Simulation summary

underdense amorphous InGaZnO$_{4}$ of density 5.24 g/cm³, 10 O atoms (those within 4 Å of the defect) at an O vacancy (charge 0; the missing O was bonded to 1 In and 3 Zn; nearest metals Zn at 1.8 Å, In at 1.9 Å, Zn at 2.3 Å and Zn at 2.7 Å) by r²SCAN (remark: not checked against measurements; a learned potential made the glass) -> mean O 1s binding energy shift in the initial-state approximation, relative to the same atoms without the defect 0.05 eV
Zr2Ga (I4/mcm), r2SCAN structure by r²SCAN + Boltzmann transport with a constant relaxation time (remark: this method missed its lab check on Hall coefficients for a constant mean free path) -> ordinary low-field Hall coefficient R$_{H}$ for B ∥ a at 295 K (negative for electrons) 1.06 ×10⁻¹⁰ m³/C, ordinary weak-field Hall coefficient at 295 K with the field along the c axis (negative for electron-like carriers) 4.04 ×10⁻¹⁰ m³/C, direction-averaged ordinary low-field Hall coefficient R$_{H}$ at 295 K (negative for electrons) 2.05 ×10⁻¹⁰ m³/C